Q: What does DFT (PBE) give for CsCrP2Se7 in C2 (-0.5% uniaxial strain along [100])?
A: The net magnetic moment μ is 0.27 Bohr magnetons per atom.

Q: What does r2SCAN meta-GGA give for ZrW2N3 in Immm, no. 71 (in the unit cell of ZrTi2N3)?
A: The average nearest-neighbour interatomic distance is 2.150 Å and the average W-site bond length (6 nearest neighbors) is 2.162 Å.

Task: estimate the DFT-LDA result for Cs4SnS4 in P-43m.
Answer: effective mass of electrons 0.63 m₀

Task: estimate the PET-OMat-S (machine-learned potential) result for Ta2Nb4CN2 in C2, no. 5 (+0.5% strain applied along the [001] axis).
Answer: average volume per atom 13.8 A^3/atom

Q: What does PBE+D3(BJ) give for ordered W0.5Mo0.5S1.5Se0.5 in Cm, no. 8?
A: The average volume per atom is 17.9 A^3/atom.

Task: estimate the HSE06@PBE result for Ba2AlTaO6 in P4/mmm (+2% biaxial strain in the (100) plane, other dimensions held).
Answer: calculated direct band gap 3.254 eV

Task: estimate the PET-OMat-S (machine-learned potential) result for Co2Cu in P-3m1 (+3% biaxial strain in the (0001) plane).
Answer: elastic strain energy 21.69 meV/atom and mean in-plane stress σ∥ (positive = tensile) 9.734 GPa

Q: What does DFT-LDA give for Ag3Cu3Sn2 in Pm, no. 6?
A: The average volume per atom is 15.6 A^3/atom.

Task: estimate the r2SCAN meta-GGA result for HfWO5 in Amm2, no. 38 (in the unit cell of TiWO5) (remark: doubtful).
Answer: D(E) averaged from about 0.2 eV below to about 0.2 eV above EF 0.047 states/eV per atom

Q: What does DFT (PBEsol) give for YGaN2 in R-3m, no. 166?
A: The bulk modulus K is 187 GPa.

Q: What does DFT-LDA give for AgAu2 in Immm (-1.5% biaxial strain in the (001) plane)?
A: The average volume per atom is 16.4 A^3/atom.

Q: What does r2SCAN meta-GGA give for In3P2As in Imm2, no. 44?
A: The average volume per atom is 26.6 A^3/atom.

Q: What does DFT (PBE) give for Nb3MoCo12 in P4/mmm, no. 123 ((001)-plane biaxial strain: +1%)?
A: The D(E) averaged from about 0.4 eV below to about 0.4 eV above EF is 1.037 states/eV per atom, the elastic strain energy is 2.690 meV/atom and the mean in-plane stress σ∥ (positive = tensile) is 3.772 GPa.

Task: estimate the DFT-LDA result for LiVNI in P-6m2, no. 187 (remark: doubtful: it includes the strain energy of another functional's geometry).
Answer: E_form -0.72 eV/atom

Task: estimate the DFT (PBEsol) result for ordered In0.125Ga0.625Sc0.25N in P-42m, no. 111 (+1% strain applied along the [001] axis).
Answer: unit-cell parameter a 4.609 Å, lattice constant c 9.458 Å, crystallographic density Dx 5.500 g/cm^3, average nearest-neighbour interatomic distance 1.990 Å, shortest Ga–neighbor distance in the first coordination shell 1.963 Å and distance from Ga to its farthest first-shell neighbor 1.970 Å

Task: estimate the DFT (PBEsol) result for GaAl2P2N in Imm2, no. 44 (remark: doubtful).
Answer: direction-averaged optical dielectric constant 9.471